DFT results

Task: estimate the PBEsol+DMFT result for Co2PdGe2(100) [P4/mbm] (10.2 Å film).
Answer: maximum dynamically screened moment of a d shell in the paramagnetic state 1.006 Bohr magnetons, maximum equal-time d-shell moment 1.638 Bohr magnetons and mass enhancement m*/m 2.243

Task: estimate the PBEsol+DMFT result for Ta4Co3IrGe4 [R3m].
Answer: maximum dynamically screened moment of a d shell in the paramagnetic state 0.053 Bohr magnetons, maximum equal-time d-shell moment 1.428 Bohr magnetons and mass enhancement m*/m 1.071

Task: estimate the PBEsol+DMFT result for Pd substituting for Si (site 6 of 8) in 24R-SiC [R3m] (12.5% Pd).
Answer: maximum dynamically screened moment of a d shell in the paramagnetic state 0.000 Bohr magnetons and maximum equal-time d-shell moment 1.009 Bohr magnetons

Q: What does PBEsol+DMFT give for a neutral vacancy on the chromium sublattice in Cu7Cr [Fm-3m] (32-atom cell)?
A: The maximum dynamically screened moment of a d shell in the paramagnetic state is 4.122 Bohr magnetons and the maximum equal-time d-shell moment is 4.232 Bohr magnetons.

Task: estimate the PBEsol+DMFT result for Nb2AlC MAX phase [P63/mmc].
Answer: maximum dynamically screened moment of a d shell in the paramagnetic state 0.063 Bohr magnetons and maximum equal-time d-shell moment 1.695 Bohr magnetons

Task: estimate the PBEsol+DMFT result for Zn3CoTi4 [P4/mmm].
Answer: maximum dynamically screened moment of a d shell in the paramagnetic state 0.391 Bohr magnetons, maximum equal-time d-shell moment 1.745 Bohr magnetons and mass enhancement m*/m 1.363

Q: What does PBEsol+DMFT give for Mn6FeGaN2 [Fm-3m]?
A: The maximum dynamically screened moment of a d shell in the paramagnetic state is 2.979 Bohr magnetons and the maximum equal-time d-shell moment is 3.298 Bohr magnetons.

Task: estimate the PBEsol+DMFT result for a neutral vacancy on the cobalt sublattice in Co2FeScC [P4/mmm] (30-atom cell).
Answer: maximum dynamically screened moment of a d shell in the paramagnetic state 0.780 Bohr magnetons and maximum equal-time d-shell moment 1.870 Bohr magnetons